DFT results

NbCo<sub>4</sub>Al in F-43m was studied in PBEsol+DMFT, where its maximum dynamically screened moment of a d shell in the paramagnetic state equals 0.249 Bohr magnetons, its max. instantaneous d moment equals 1.743 Bohr magnetons and its mass enhancement m*/m equals 1.457.